Calculated properties

Within harmonic transition-state theory on RPBE//rev-vdW-DF2, the CHNH₂* fragmentation step giving NH₂* + CH* on an IrAl(110) slab with an Al/Ir mixed termination is found to have a log10 of the rate constant of the forward reaction in s⁻¹ at 200 °C of 1.5, a log10 of the rate constant of the forward reaction in s⁻¹ at 300 °C of 3.5, a log10 of the rate constant of the forward reaction in s⁻¹ at 400 °C of 5.0 and a common logarithm of the rate constant of the back reaction in s⁻¹ per site, at 300 °C and unit coverages of 6.9.